First-principles data

Cs₂RbAsF₆(1 1 0) [#225], 6.6 Å thick layer by PBEsol -> specific surface energy 0.2 J/m^2
BaPd₂Ge(112̄0) [#194], 8.8 Å thick layer by BLYP (remark: doubtful: it includes the strain energy of another functional's geometry) -> specific surface energy 0.6 J/m^2
Ni₇Zn₃(0 1 0) [#12], 7.2 Å thick layer by HISS (remark: doubtful: it includes the strain energy of another functional's geometry) -> specific surface energy 0.9 J/m^2
RuTlF6 [R-3m], (11-20) surface, 7.7 Å film by r2SCAN (remark: doubtful: it includes the strain energy of another functional's geometry) -> specific surface energy 0.1 J/m^2
Ni₃Ge(1 0 0) [#139], 3.6 Å thick layer by LDA (remark: doubtful: it includes the strain energy of another functional's geometry) -> specific surface energy 2.4 J/m^2
Sr₂Ca₂SbBiO(1 0 0) [#107], 7.1 Å thick layer by vdW-DF3-opt2 (remark: doubtful: it includes the strain energy of another functional's geometry) -> specific surface energy 1.0 J/m^2
ordered Zr₀.₅Ti₀.₅Fe(1 1 0) [#123], 8.5 Å thick layer by HSE06 (remark: doubtful: it includes the strain energy of another functional's geometry) -> specific surface energy 2.8 J/m^2
Cu8Ge [I4/mmm], (110) surface, 10.7 Å film by MACE-MPA-0 (machine-learned potential) -> specific surface energy 1.6 J/m^2